DFT results

r²SCAN run on Mn3Co (Cmcm), (021) face finished: specific surface energy = 1.97 J/m²
r²SCAN+rVV10 run on HgPt2Te3 (P-3m1), (0001) face finished: specific surface energy = 0.39 J/m²